Simulation summary

Calculations on an In atom (bonded to 5 O; 3.59 Å from the defect) at an O vacancy holding two H (charge +2; as one H on metal and a hydroxyl; the missing O was bonded to 3 In and 1 Zn; nearest metals In at 2.0 Å, In at 2.5 Å, In at 2.6 Å, Zn at 2.6 Å and In at 3.6 Å) in a-InGaZnO (In:Ga:Zn = 5:1:3) with DFT (r2SCAN) (remark: such values missed their lab check, which had only other elements; a learned potential made the glass; the sign means little, as η is near 1) yield a C_Q (e²qQ/h) of ¹¹⁵In of 187 MHz and an EFG asymmetry parameter η of 0.90.
With hybrid DFT (HSE06), we obtain for P42/nmc-phase ZrO2 whose cation sites are 3.12% Mn and whose O sites are 1.56% vacant, the vacancies compensating the dopant (stress-free, Zr31MnO63 SQS supercell, one configuration) (remark: not checked against measurements) a calculated E_gap (counting any defect levels) of 4.35 eV.
Calculations on an O atom (bonded to 2 Al at 1.79 to 1.86 Å and 1 Zr at 2.06 Å; 2.9 Å from the defect's centre; 1.0 Å into the amorphous Al2O3 from the interface) at interstitial H (charge +1; at the interface) in a stack of a-ZrO2/a-Al2O3 stack with PBEsol ΔSCF on HSE06 geometries (remark: atoms' shifts narrowly missed their lab check; one small model of the interface) yield an O 1s CLS vs. the same atom with the defect absent of 0.19 eV, an O 1s initial-state shift referenced to the same atom without the defect of 0.24 eV and a final-state relaxation contribution to the O 1s BE shift vs. the same atom with no defect of -0.05 eV.
Calculations on a Cd substitutional on Al in w-AlN (dopant-favourable growth limit, (Δμ_Cd, Δμ_Al) = (0, -2.23) eV with respect to the elements) with r²SCAN with HSE06 band edges (remark: not converged with the cell's size; not checked against measurements) yield an E_f(q = -1, EF = E_VBM) of 5.50 eV and a midgap formation energy of 2.70 eV.
Calculations on CF4 on Si0.5Ge0.5(100) with Si–OH and Ge–H on every dimer, arranged on alternate sides of the row (intact molecule, surface coverage 0.82 nm^-2) with r²SCAN+rVV10 (remark: not checked against measurements; one random arrangement of the alloy) yield a binding energy to the surface (negative if bound) of -0.25 eV.
With ωB97M-V//ωB97X-D3(BJ), we obtain for the gas-phase dissociation BMe(NH3)⁺ → BMe⁺ + NH3 (remark: not checked against measurements) a 0 K dissociation energy of 3.21 eV.
Calculations on an O atom (in C5H10O2; bonded to H and C) of reacted tBuCOOH (turned into C6H13O2 (with CH3 from the slab, on Si)) on CH3-functionalized a-SiO2 with 4.1 Si-CH3 sites per nm² (adsorbed at a surface density of 0.69 × 10¹⁴ per cm²) with HSE06 ΔSCF on r²SCAN+rVV10 geometries (remark: its lab check passed, but had no case like this; one small patch, and a learned potential made the glass; other products may be lower) yield an O 1s core-electron binding energy (CEBE) from the adsorbate-free substrate's vacuum level on a scale anchored to one measured line of 537.81 eV and an O 1s binding energy shift relative to the substrate peak of 0.54 eV.
Calculations on gaseous PO2Br (name: bromodioxophosphorus) with CCSD(T)//ωB97X-D3(BJ) (remark: not checked against measurements) yield a vertical IP of 11.91 eV, an adiabatic IP of 11.83 eV, an EA (vertical) of 0.76 eV, an EA_adiab of 2.22 eV and an anion vertical detachment energy of 3.40 eV.